DFT results

r²SCAN+rVV10 run on C8H24FeGe4N2S10 (I-4) finished: average atomic basin volume of nitrogen from Bader analysis = 7.2 Å^3, average atomic basin volume of hydrogen from Bader analysis = 5.9 Å^3, average atomic basin volume of iron from Bader analysis = 13.7 Å^3, average atomic basin volume of germanium from Bader analysis = 13.1 Å^3, average atomic basin volume of carbon from Bader analysis = 8.8 Å^3, average atomic basin volume of sulfur from Bader analysis = 32.9 Å^3
r²SCAN+U run on rubidium neptunium fluoride (Rb3NpF7) (Cm) finished: average atomic basin volume of rubidium from Bader analysis = 26.2 Å^3, average atomic basin volume of neptunium from Bader analysis = 16.4 Å^3, average atomic basin volume of fluorine from Bader analysis = 17.2 Å^3
r2SCAN run on yttrium molybdenum oxide (Y2MoO6) (C2/c) finished: average atomic basin volume of yttrium from Bader analysis = 12.2 Å^3, average atomic basin volume of molybdenum from Bader analysis = 9.3 Å^3, average atomic basin volume of oxygen from Bader analysis = 13.5 Å^3
r²SCAN+U run on magnesium manganese vanadium oxide (Mg30MnVO32) (P4/mmm) finished: average atomic basin volume of magnesium from Bader analysis = 4.5 Å^3, average atomic basin volume of manganese from Bader analysis = 9.0 Å^3, average atomic basin volume of vanadium from Bader analysis = 9.4 Å^3, average atomic basin volume of oxygen from Bader analysis = 14.0 Å^3
r²SCAN+rVV10 run on C10H22Cl2CuN2 (C2) finished: average atomic basin volume of nitrogen from Bader analysis = 8.4 Å^3, average atomic basin volume of hydrogen from Bader analysis = 6.1 Å^3, average atomic basin volume of copper from Bader analysis = 12.8 Å^3, average atomic basin volume of carbon from Bader analysis = 7.9 Å^3, average atomic basin volume of chlorine from Bader analysis = 32.2 Å^3
r2SCAN run on intermetallic Hf5Sn2 (Cmcm) finished: average atomic basin volume of hafnium from Bader analysis = 18.9 Å^3, average atomic basin volume of tin from Bader analysis = 31.2 Å^3
r²SCAN+rVV10 run on FrAsH (C2/m) finished: average atomic basin volume of francium from Bader analysis = 42.3 Å^3, average atomic basin volume of arsenic from Bader analysis = 34.7 Å^3, average atomic basin volume of hydrogen from Bader analysis = 10.3 Å^3
r²SCAN+rVV10 run on C6H3CsN2O6 (P-1) finished: average atomic basin volume of cesium from Bader analysis = 34.2 Å^3, average atomic basin volume of carbon from Bader analysis = 8.5 Å^3, average atomic basin volume of oxygen from Bader analysis = 15.5 Å^3, average atomic basin volume of nitrogen from Bader analysis = 7.2 Å^3, average atomic basin volume of hydrogen from Bader analysis = 4.4 Å^3
r2SCAN run on Nb2Co2Au (P4/mbm) finished: average atomic basin volume of niobium from Bader analysis = 13.4 Å^3, average atomic basin volume of cobalt from Bader analysis = 13.3 Å^3, average atomic basin volume of gold from Bader analysis = 20.2 Å^3
r2SCAN run on niobium gold indium carbide (Nb4AuInC2) (P-6m2) finished: average atomic basin volume of niobium from Bader analysis = 13.7 Å^3, average atomic basin volume of gold from Bader analysis = 22.8 Å^3, average atomic basin volume of indium from Bader analysis = 23.0 Å^3, average atomic basin volume of carbon from Bader analysis = 11.3 Å^3
r²SCAN+U run on silver copper nickel fluoride (AgCuNi2F8) (Cmmm) finished: average atomic basin volume of silver from Bader analysis = 14.9 Å^3, average atomic basin volume of copper from Bader analysis = 8.5 Å^3, average atomic basin volume of nickel from Bader analysis = 9.1 Å^3, average atomic basin volume of fluorine from Bader analysis = 12.9 Å^3
r2SCAN run on Hf3NiPd3As4 (Pm) finished: average atomic basin volume of hafnium from Bader analysis = 13.7 Å^3, average atomic basin volume of nickel from Bader analysis = 13.4 Å^3, average atomic basin volume of palladium from Bader analysis = 17.8 Å^3, average atomic basin volume of arsenic from Bader analysis = 20.8 Å^3
r²SCAN+U+rVV10 run on Cs3Cu2Cl7 (Ccce) finished: average atomic basin volume of cesium from Bader analysis = 36.0 Å^3, average atomic basin volume of copper from Bader analysis = 11.3 Å^3, average atomic basin volume of chlorine from Bader analysis = 29.0 Å^3
r2SCAN run on ruthenium iridium gallium germanide (RuIrGaGe) (F-43m) finished: average atomic basin volume of ruthenium from Bader analysis = 15.3 Å^3, average atomic basin volume of iridium from Bader analysis = 17.9 Å^3, average atomic basin volume of gallium from Bader analysis = 10.2 Å^3, average atomic basin volume of germanium from Bader analysis = 11.7 Å^3
r2SCAN run on intermetallic CaYNi4 (F-43m) finished: average atomic basin volume of calcium from Bader analysis = 12.0 Å^3, average atomic basin volume of yttrium from Bader analysis = 14.9 Å^3, average atomic basin volume of nickel from Bader analysis = 15.8 Å^3
r2SCAN run on K3PtHS2O6Cl2 (Cmc2_1) finished: average atomic basin volume of potassium from Bader analysis = 20.7 Å^3, average atomic basin volume of platinum from Bader analysis = 24.2 Å^3, average atomic basin volume of hydrogen from Bader analysis = 1.1 Å^3, average atomic basin volume of sulfur from Bader analysis = 6.5 Å^3, average atomic basin volume of chlorine from Bader analysis = 33.4 Å^3, average atomic basin volume of oxygen from Bader analysis = 17.6 Å^3
r²SCAN+rVV10 run on VOTe (Pmmn) finished: average atomic basin volume of vanadium from Bader analysis = 9.2 Å^3, average atomic basin volume of oxygen from Bader analysis = 9.5 Å^3, average atomic basin volume of tellurium from Bader analysis = 33.9 Å^3
r2SCAN run on nickel gallium germanide (Ni4GaGe) (Pmc2_1) finished: average atomic basin volume of nickel from Bader analysis = 11.2 Å^3, average atomic basin volume of gallium from Bader analysis = 11.3 Å^3, average atomic basin volume of germanium from Bader analysis = 12.6 Å^3
r2SCAN run on intermetallic ScMgCu2 (P4/mmm) finished: average atomic basin volume of scandium from Bader analysis = 11.2 Å^3, average atomic basin volume of magnesium from Bader analysis = 6.2 Å^3, average atomic basin volume of copper from Bader analysis = 23.7 Å^3
r2SCAN run on intermetallic Ti2Cu4GaAl (P4/mmm) finished: average atomic basin volume of titanium from Bader analysis = 10.1 Å^3, average atomic basin volume of copper from Bader analysis = 15.7 Å^3, average atomic basin volume of gallium from Bader analysis = 14.7 Å^3, average atomic basin volume of aluminum from Bader analysis = 8.7 Å^3
r2SCAN run on intermetallic Y6NiZn5 (Cmmm) finished: average atomic basin volume of yttrium from Bader analysis = 17.2 Å^3, average atomic basin volume of nickel from Bader analysis = 27.0 Å^3, average atomic basin volume of zinc from Bader analysis = 26.7 Å^3
r2SCAN run on Ag2ZnZr2F14 (C2/m) finished: average atomic basin volume of silver from Bader analysis = 15.3 Å^3, average atomic basin volume of zinc from Bader analysis = 8.5 Å^3, average atomic basin volume of zirconium from Bader analysis = 9.5 Å^3, average atomic basin volume of fluorine from Bader analysis = 15.1 Å^3
r2SCAN run on Mg3ZnO4 (Pm-3m) finished: average atomic basin volume of magnesium from Bader analysis = 4.5 Å^3, average atomic basin volume of zinc from Bader analysis = 8.4 Å^3, average atomic basin volume of oxygen from Bader analysis = 13.4 Å^3
r2SCAN run on PrRu2Ge2 (I4/mmm) finished: average atomic basin volume of praseodymium from Bader analysis = 20.0 Å^3, average atomic basin volume of ruthenium from Bader analysis = 19.0 Å^3, average atomic basin volume of germanium from Bader analysis = 17.2 Å^3